According to r2SCAN+rVV10, Pb(111) on Ni2Si(100) (Co2Si structure) has a W_sep of 1.78 J/m2, an adhesion work (no more than twice the surface energy of the metal) of 0.93 J/m2, an equilibrium contact angle of 0 degrees and an interfacial distance of 1.84 angstrom.
According to r2SCAN+rVV10, the Co2FeSi(110)/Sc2Se3(001) interface (remark: this method failed a lab check: work of separation) has a W_sep of 1.55 J/m2.
At the r2SCAN+rVV10 level, the InBO3(10-14)/SiO2(100) (I-42d) interface shows a W_sep of 1.15 J/m2, a minimum atom–atom distance between film and substrate of 1.67 angstrom and an interface dipole potential of -0.60 eV.
According to r2SCAN+rVV10, the hexagonal NbN(10-10)/CaS(100) interface (remark: this method failed a lab check: work of separation) has a W_sep of 0.41 J/m2.
According to r2SCAN+rVV10, the MnIr(112)/InTaO4(110) interface (remark: this method failed a lab check: work of separation) has a W_sep of 2.03 J/m2.
At the r2SCAN+rVV10 level, Pmmn Cu3Sn(100) on R-3m Bi(0001) shows a W_sep of 0.67 J/m2, a minimum atom–atom distance between film and substrate of 2.90 angstrom and a ΔΦ (film relative to the substrate) of 0.49 eV.
At the r2SCAN+rVV10 level, Ag(001) on Co-ended CoSi(111) (FeSi structure) shows a W_sep of 2.12 J/m2, an adhesion work (no more than twice the surface energy of the metal) of 2.12 J/m2, an equilibrium contact angle of 50 degrees and an interfacial distance of 1.62 angstrom.
At the r2SCAN+rVV10 level, the CaMoO4(001)/TiO2(112) (I41/amd) interface shows a W_sep of 1.45 J/m2, a minimum atom–atom distance between film and substrate of 2.16 angstrom and an interface dipole potential of -1.01 eV.
According to r2SCAN+rVV10, P21/c Ba2Bi2O5(100) on R-3m LaCuO2(01-12) has a W_sep of 0.77 J/m2, a minimum atom–atom distance between film and substrate of 2.38 angstrom and an interface dipole potential of -0.02 eV.
According to r2SCAN+rVV10, the LaN(100)/SiGe(110) interface has a W_sep of 1.35 J/m2, a minimum atom–atom distance between film and substrate of 1.71 angstrom and an interface dipole potential of -2.48 eV.
At the r2SCAN+rVV10 level, the SrPd2(111)/ZnGeO3(0001) interface (remark: this method failed a lab check: work of separation) shows a W_sep of 1.50 J/m2.
At the r2SCAN+rVV10 level, the hexagonal MoTe2(0001)/CuBSe2(110) interface shows a W_sep of 0.26 J/m2, a minimum atom–atom distance between film and substrate of 3.52 angstrom and an interface dipole potential of 0.06 eV.
At the r2SCAN+rVV10 level, the Ta-ended CuAl2-type Ta2B(001)/Ta(110) interface shows a W_sep of 4.90 J/m2, an adhesion work (no more than twice the surface energy of the metal) of 4.90 J/m2, an equilibrium contact angle of 45 degrees and an interfacial distance of 2.45 angstrom.
At the r2SCAN+rVV10 level, the TiRu(110)/KDyS2(10-14) interface (remark: this method failed a lab check: work of separation) shows a W_sep of 1.50 J/m2.
According to r2SCAN+rVV10, the HfN(100)/V3Sb(100) interface has a W_sep of 3.10 J/m2, a minimum atom–atom distance between film and substrate of 2.11 angstrom and a ΔΦ (film relative to the substrate) of -0.94 eV.
At the r2SCAN+rVV10 level, the TiSe2(0001)/MnIr(110) interface shows a W_sep of 1.74 J/m2, a minimum atom–atom distance between film and substrate of 2.42 angstrom and a ΔΦ (film relative to the substrate) of 0.78 eV.
At the r2SCAN+rVV10 level, Pcca BiGaO3(001) on Pnma Sb2S3(100) shows a W_sep of 0.31 J/m2, a minimum atom–atom distance between film and substrate of 2.27 angstrom and an interface dipole potential of -0.22 eV.
At the r2SCAN+rVV10 level, the TiAl(110)/VH2(110) interface shows a W_sep of 3.03 J/m2, a minimum atom–atom distance between film and substrate of 1.99 angstrom and a ΔΦ (film relative to the substrate) of 0.23 eV.
According to r2SCAN+rVV10, the Ca(111)/CaAgP(0001) interface (remark: this method failed a lab check: work of separation) has a W_sep of 1.13 J/m2.
At the r2SCAN+rVV10 level, I4/mmm Bi2O2Se(103) on Ibam SiS2(110) shows a W_sep of 0.21 J/m2, a minimum atom–atom distance between film and substrate of 2.77 angstrom and an interface dipole potential of 0.17 eV.
At the r2SCAN+rVV10 level, the MnP-type NiGe(111)/Re(0001) interface shows a W_sep of 3.98 J/m2, an adhesion work (no more than twice the surface energy of the metal) of 3.98 J/m2, an equilibrium contact angle of 76 degrees and an interfacial distance of 1.98 angstrom.
At the r2SCAN+rVV10 level, the PtSb(10-10)/Hg2GeSe4(210) interface (remark: this method failed a lab check: work of separation) shows a W_sep of 0.76 J/m2.
According to r2SCAN+rVV10, the Ba5Nb4O15(0001)/AgLaOS(001) interface has a W_sep of 1.15 J/m2, a minimum atom–atom distance between film and substrate of 2.29 angstrom and an interface dipole potential of -2.40 eV.
According to r2SCAN+rVV10, the LiPd(0001)/ZrN(100) interface has a W_sep of 2.58 J/m2, a minimum atom–atom distance between film and substrate of 2.71 angstrom and a ΔΦ (film relative to the substrate) of 3.08 eV.